First-principles data

a pair of hydrogen atoms in a single oxygen vacancy in a-InGaZnO4 at a low density of 4.75 g/cm³ (mean of the values at the individual sites) was studied in DD-PBE0 (remark: a learned potential made the glass; not checked against measurements; a larger cell would probably lower r2SCAN's barrier at some sites), where its lowest single-hop barrier (charge 0, from two H on metals to H2) equals 1.45 eV and its lowest single-hop barrier (charge 0, from two H on metals to one H on metal and a hydroxyl) equals 1.51 eV.